Simulation summary

Task: estimate the DFT-HSE06 result for K2CsAsO4 (I-42m, no. 121) (+0.5% uniaxial strain along [110]).
Answer: avg. transverse strain εT -0.220 %

Q: What does LAK give for In2ZrBr6 (R-3) (remark: doubtful)?
A: The hole conductivity effective mass (directional harmonic mean) is 0.965 m₀.

Q: What does DFT-PBEsol give for Ga3Al5Sb4As4 (Cm, no. 8)?
A: The formation energy from the elements is -0.1 eV atom⁻¹.

Q: What does TPSS give for PbAu6Sr2 (Fm-3m, no. 225)?
A: The near-Fermi-level density of states (DOS, window half-width ≈ 0.2 eV) is 0.318 states/eV per atom.

Q: What does DFT-r2SCAN give for Gd2MoO6 (I-42m) (at 16 GPa)?
A: The magnetic moment is 1.6 μB per atom.

Task: estimate the r2SCAN+D3(BJ)-ATM result for Sc5SeP4 (R-3m, no. 166).
Answer: near-Fermi-level density of states (DOS, window half-width ≈ 0.2 eV) 0.213 states/eV per atom

Q: What does PET-OMat-S (machine-learned potential) give for Rh2ScLuTe2 (P-4m2, no. 115)?
A: The average volume per atom is 22 A^3/atom.

Task: estimate the MACE-MPA-0 (machine-learned potential) result for SrZrTeO6 (P312).
Answer: shear modulus (VRH average) 40.02 GPa, E_Hill 103.5 GPa, elastic stiffness constant C11 185.7 GPa, elastic stiffness constant C12 91.84 GPa, elastic stiffness constant C13 42.52 GPa and elastic stiffness constant C33 94.01 GPa